Task: estimate the PBEsol+SOC result for Rh at the Zr position in m-zirconium(IV) oxide (substitution level 1/8) (remark: doubtful).
Answer: net μ_spin per cell 0.858 μ_B, max. atomic spin moment ms 0.478 μ_B and largest magnitude of the atomic orbital moment μL 0.032 μ_B

Q: What does r2SCAN give for a neutral Pt-on-Mg antisite in MgPt2 (I41/amd) (24-atom cell)?
A: The electronic DOS in a window of about ±0.4 eV centered on the Fermi energy is 0.516 states/eV per atom.

Q: What does r2SCAN give for La2YMn4Sn4 (Immm) (remark: not the ground state)?
A: The density is 6.632 g/cm3, the average nearest-neighbor distance is 2.907 Å, the length of lattice vector a is 4.699 Å, the b-axis length is 7.375 Å, the lattice parameter c is 15.34 Å and the average distance from La to its 6 nearest neighbors is 3.369 Å.

Task: estimate the LDA result for the (11-20) surface of AgCu3Al3 (R3m) (5.5 Å film) (remark: doubtful: it includes the strain energy of another functional's geometry).
Answer: γ_surf 1.3 J/m2

Q: What does HSE06 give for intermetallic MoNi5 (P-62m)?
A: The electronic DOS in a window of about ±0.4 eV centered on the Fermi energy is 0.634 states/eV per atom.

Q: What does r2SCAN give for a sheet of FeCoPI (Pmm2) (3 layers) (remark: doubtful)?
A: The workfunction is 3.0 eV.

Task: estimate the HSE06 result for intermetallic CoAu2In2 (P3m1).
Answer: max. atomic spin moment ms 2.015 μ_B

Q: What does PBEsol give for Fe at the Cu position in copper monoxide (I4/m) (substitution level 1/16)?
A: The electronic DOS in a window of about ±0.4 eV centered on the Fermi energy is 0.573 states/eV per atom, the spin polarization near the Fermi level is -4.38 %, the net μ_spin per cell is 1.822 μ_B and the max. atomic spin moment ms is 2.496 μ_B.

Q: What does r2SCAN give for intermetallic CuZn3Ga (Cmcm)?
A: The length of lattice vector a is 4.287 Å, the b-axis length is 11.61 Å, the lattice parameter c is 5.737 Å, the density is 7.662 g/cm3, the average nearest-neighbor distance is 2.523 Å and the minimum distance between any two atoms is 2.497 Å.

Task: estimate the LDA result for a two-dimensional crystal of ZrHfSSe3 (Cm) (1L nanosheet).
Answer: theoretical smallest valence-to-conduction band gap at the same k-point 0.553 eV

Q: What does HSE06 give for Pd at the Hf position in hafnon (hafnium(IV) silicate) (substitution level 1/8) (remark: doubtful: it includes the strain energy of another functional's geometry)?
A: The ΔE_sub is 13.6 eV.

Q: What does AK13 give for a neutral Cu interstitial in Sr2NH (R-3m) (28-atom cell)?
A: The net μ_spin per cell is 1 μ_B and the max. atomic spin moment ms is 0.185 μ_B.

Task: estimate the HSE06 result for Ca3Ag7Zn2 (C2/m).
Answer: electronic DOS in a window of about ±0.4 eV centered on the Fermi energy 0.409 states/eV per atom

Task: estimate the r2SCAN result for a neutral N-on-C antisite in Zr7C2N5 (C2/m) (42-atom supercell, referenced to the pure elements).
Answer: E_f -1.8 eV

Task: estimate the PBEsol result for a neutral In vacancy (13-fold site) in In2Al (Fddd) (36-atom cell, In-rich).
Answer: E_f 0.6 eV

Q: What does PBEsol give for the (001) surface of ScSi (Pnma) (5.3 Å film)?
A: The electronic DOS in a window of about ±0.2 eV centered on the Fermi energy is 1.147 states/eV per atom.

Q: What does PBEsol+DMFT give for intermetallic Cr5Ir (P4/mmm)?
A: The largest paramagnetic-state d-shell local moment at long times is 0.916 μ_B and the largest instantaneous d-shell magnetic moment is 2.277 μ_B.

Q: What does r2SCAN give for Sn at the Cr position in Cr2InTe4 (chromium indium telluride) (I41/amd) (substitution level 1/8)?
A: The ΔE_sub is 1.0 eV.

Q: What does PBEsol give for the neutral P vacancy (next to 1 Nb, 4 P and 4 Ta) in NbTaSi2P2 (P4mm) (24-atom supercell, referenced to the pure elements)?
A: The E_f is 2.8 eV.

Task: estimate the N12-SX result for palmierite-type Ba3Nb2O8 (R-3m).
Answer: theoretical largest eigenvalue gap in the neighborhood of the Fermi level 6.342 eV and theoretical occupied-unoccupied gap 6.342 eV

Q: What does PBEsol give for the (110) surface of Co5Ga4Al (P4/mmm) (8.0 Å film)?
A: The workfunction is 5.0 eV.

Task: estimate the LDA result for La2Ni3AgSi4 (lanthanum nickel silver silicide) (P-4m2).
Answer: electronic DOS in a window of about ±0.4 eV centered on the Fermi energy 0.541 states/eV per atom

Q: What does HSE06 give for the neutral Cr vacancy (site 2 of 3) in intermetallic Ta3VCr7Al (P3m1) (36-atom supercell, referenced to the pure elements) (remark: doubtful: it includes the strain energy of another functional's geometry)?
A: The E_f is 2.2 eV.

Task: estimate the HISS result for B2 CaCd (Pm-3m).
Answer: theoretical band gap Eg 0.0 eV